First-principles data

r2SCAN+U run on MgFeVMo3O14 (P21) finished: B/G = 2.15, longitudinal acoustic velocity = 5.13 km/s, transverse wave speed c_T = 2.75 km/s, average speed of sound = 3.07 km/s, Debye characteristic temperature = 373 K, minimum phonon thermal conductivity = 0.98 W/(m K)
DFT-r2SCAN run on Sr2Ta2O7 (C2/m) finished: B/G = 3.53, longitudinal acoustic velocity = 4.72 km/s, transverse wave speed c_T = 2.14 km/s, average speed of sound = 2.41 km/s, Debye characteristic temperature = 275 K, minimum phonon thermal conductivity = 0.73 W/(m K)
DFT-r2SCAN run on Sr2Rh2Ga3 (C2/m) (remark: metallic, and in good metals electrons carry most of the heat) finished: B/G = 2.12, longitudinal acoustic velocity = 4.27 km/s, transverse wave speed c_T = 2.30 km/s, average speed of sound = 2.57 km/s, Debye characteristic temperature = 276 K, minimum phonon thermal conductivity = 0.64 W/(m K)
DFT-r2SCAN run on Sr6ScGa(BO3)6 (R-3) finished: B/G = 1.85, longitudinal acoustic velocity = 6.21 km/s, transverse wave speed c_T = 3.48 km/s, average speed of sound = 3.87 km/s, Debye characteristic temperature = 505 K, minimum phonon thermal conductivity = 1.4 W/(m K)
r2SCAN+rVV10 run on GeSF2 (Pnna) finished: B/G = 1.52, longitudinal acoustic velocity = 2.58 km/s, transverse wave speed c_T = 1.53 km/s, average speed of sound = 1.69 km/s, Debye characteristic temperature = 191 K, minimum phonon thermal conductivity = 0.45 W/(m K)
DFT-r2SCAN run on LaRh2SbAs (P4/nmm) (remark: metallic, and in good metals electrons carry most of the heat) finished: B/G = 2.71, longitudinal acoustic velocity = 4.67 km/s, transverse wave speed c_T = 2.32 km/s, average speed of sound = 2.61 km/s, Debye characteristic temperature = 284 K, minimum phonon thermal conductivity = 0.70 W/(m K)
DFT-r2SCAN run on V5P2N (Pbam) (remark: metallic, and in good metals electrons carry most of the heat) finished: B/G = 1.85, longitudinal acoustic velocity = 8.20 km/s, transverse wave speed c_T = 4.59 km/s, average speed of sound = 5.11 km/s, Debye characteristic temperature = 676 K, minimum phonon thermal conductivity = 1.9 W/(m K)
r2SCAN+rVV10 run on C11H15N3O3 (P21) finished: B/G = 2.76, longitudinal acoustic velocity = 3.47 km/s, transverse wave speed c_T = 1.72 km/s, average speed of sound = 1.93 km/s, Debye characteristic temperature = 280 K, minimum phonon thermal conductivity = 0.92 W/(m K)
r2SCAN+rVV10 run on Ba2CaP2 (P21/c) finished: B/G = 2.44, longitudinal acoustic velocity = 3.84 km/s, transverse wave speed c_T = 1.98 km/s, average speed of sound = 2.21 km/s, Debye characteristic temperature = 205 K, minimum phonon thermal conductivity = 0.42 W/(m K)
DFT-r2SCAN run on Y4CuSeS2 (P2/m) (remark: metallic, and in good metals electrons carry most of the heat) finished: B/G = 1.97, longitudinal acoustic velocity = 5.12 km/s, transverse wave speed c_T = 2.82 km/s, average speed of sound = 3.14 km/s, Debye characteristic temperature = 331 K, minimum phonon thermal conductivity = 0.75 W/(m K)
DFT-r2SCAN run on BiCu3Se3 (R-3) finished: B/G = 4.09, longitudinal acoustic velocity = 2.78 km/s, transverse wave speed c_T = 1.19 km/s, average speed of sound = 1.35 km/s, Debye characteristic temperature = 146 K, minimum phonon thermal conductivity = 0.38 W/(m K)
DFT-r2SCAN run on Ca8ZnAl2 (C2/m) finished: B/G = 1.54, longitudinal acoustic velocity = 4.84 km/s, transverse wave speed c_T = 2.86 km/s, average speed of sound = 3.17 km/s, Debye characteristic temperature = 297 K, minimum phonon thermal conductivity = 0.58 W/(m K)
DFT-r2SCAN run on LaMn4Al8 (I4/mmm) (remark: metallic, and in good metals electrons carry most of the heat) finished: B/G = 1.20, longitudinal acoustic velocity = 6.41 km/s, transverse wave speed c_T = 4.02 km/s, average speed of sound = 4.43 km/s, Debye characteristic temperature = 521 K, minimum phonon thermal conductivity = 1.3 W/(m K)
r2SCAN+U run on LaBiZnFeO6 (Pc) finished: B/G = 3.34, longitudinal acoustic velocity = 5.18 km/s, transverse wave speed c_T = 2.39 km/s, average speed of sound = 2.70 km/s, Debye characteristic temperature = 336 K, minimum phonon thermal conductivity = 0.97 W/(m K)
DFT-r2SCAN run on La2AuSi2 (C2/m) (remark: metallic, and in good metals electrons carry most of the heat) finished: B/G = 1.76, longitudinal acoustic velocity = 4.33 km/s, transverse wave speed c_T = 2.46 km/s, average speed of sound = 2.73 km/s, Debye characteristic temperature = 281 K, minimum phonon thermal conductivity = 0.61 W/(m K)
DFT-r2SCAN run on Ti5NbZn4 (P4/mmm) (remark: metallic, and in good metals electrons carry most of the heat) finished: B/G = 2.76, longitudinal acoustic velocity = 5.25 km/s, transverse wave speed c_T = 2.59 km/s, average speed of sound = 2.91 km/s, Debye characteristic temperature = 345 K, minimum phonon thermal conductivity = 0.92 W/(m K)
DFT-r2SCAN run on TlH2PO3 (Pna21) finished: B/G = 1.70, longitudinal acoustic velocity = 2.22 km/s, transverse wave speed c_T = 1.27 km/s, average speed of sound = 1.41 km/s, Debye characteristic temperature = 173 K, minimum phonon thermal conductivity = 0.45 W/(m K)
DFT-r2SCAN run on Zn6GaAl5 (Cmmm) (remark: metallic, and in good metals electrons carry most of the heat) finished: B/G = 3.18, longitudinal acoustic velocity = 4.79 km/s, transverse wave speed c_T = 2.26 km/s, average speed of sound = 2.54 km/s, Debye characteristic temperature = 304 K, minimum phonon thermal conductivity = 0.84 W/(m K)
DFT-r2SCAN run on Ni2MnS4 (Imma) (remark: metallic, and in good metals electrons carry most of the heat) finished: B/G = 1.90, longitudinal acoustic velocity = 5.61 km/s, transverse wave speed c_T = 3.12 km/s, average speed of sound = 3.47 km/s, Debye characteristic temperature = 411 K, minimum phonon thermal conductivity = 1.0 W/(m K)
DFT-r2SCAN run on SrCaPt2Zn (Imm2) (remark: metallic, and in good metals electrons carry most of the heat) finished: B/G = 2.31, longitudinal acoustic velocity = 3.79 km/s, transverse wave speed c_T = 1.99 km/s, average speed of sound = 2.22 km/s, Debye characteristic temperature = 235 K, minimum phonon thermal conductivity = 0.55 W/(m K)
DFT-r2SCAN run on Cr2TiSe4 (C2/m) finished: B/G = 1.66, longitudinal acoustic velocity = 4.91 km/s, transverse wave speed c_T = 2.84 km/s, average speed of sound = 3.15 km/s, Debye characteristic temperature = 344 K, minimum phonon thermal conductivity = 0.79 W/(m K)
DFT-r2SCAN run on Sc3SbP (Pmmn) (remark: metallic, and in good metals electrons carry most of the heat) finished: B/G = 2.06, longitudinal acoustic velocity = 5.62 km/s, transverse wave speed c_T = 3.05 km/s, average speed of sound = 3.41 km/s, Debye characteristic temperature = 363 K, minimum phonon thermal conductivity = 0.84 W/(m K)
DFT-r2SCAN run on CoIrS4 (P21/c) (remark: metallic, and in good metals electrons carry most of the heat) finished: B/G = 1.41, longitudinal acoustic velocity = 6.16 km/s, transverse wave speed c_T = 3.72 km/s, average speed of sound = 4.12 km/s, Debye characteristic temperature = 497 K, minimum phonon thermal conductivity = 1.2 W/(m K)
DFT-r2SCAN run on Mg5PdIn4 (P4/mmm) (remark: metallic, and in good metals electrons carry most of the heat) finished: B/G = 3.04, longitudinal acoustic velocity = 3.77 km/s, transverse wave speed c_T = 1.81 km/s, average speed of sound = 2.03 km/s, Debye characteristic temperature = 218 K, minimum phonon thermal conductivity = 0.54 W/(m K)